First-principles data

binary-encounter-Bethe (BEB) theory on Hartree-Fock orbitals with an ωB97M-V threshold run on gaseous TiCp(OMe), name: (cyclopentadienyl)(methoxo)titanium (remark: not checked against measurements; Hartree-Fock's electronic state may differ from DFT's) finished: electron-impact ionisation rate coefficient for Maxwellian electrons at kT = 2 eV = 1.1e-15 m³/s, electron-impact ionisation rate coefficient for Maxwellian electrons at kT = 3 eV = 5.9e-15 m³/s, electron-impact ionisation rate coefficient for Maxwellian electrons at kT = 5 eV = 3e-14 m³/s, electron-impact ionisation rate coefficient for Maxwellian electrons at kT = 10 eV = 1.4e-13 m³/s
binary-encounter-Bethe (BEB) theory on Hartree-Fock orbitals with an ωB97M-V threshold run on gaseous PtS2, name: platinum disulfide (remark: not checked against measurements; its ionization threshold is unsure; Hartree-Fock's electronic state may differ from DFT's; spin-contaminated) finished: electron-impact ionisation rate coefficient for Maxwellian electrons at kT = 2 eV = 3.6e-16 m³/s, electron-impact ionisation rate coefficient for Maxwellian electrons at kT = 3 eV = 2.9e-15 m³/s, electron-impact ionisation rate coefficient for Maxwellian electrons at kT = 5 eV = 1.8e-14 m³/s, electron-impact ionisation rate coefficient for Maxwellian electrons at kT = 10 eV = 9e-14 m³/s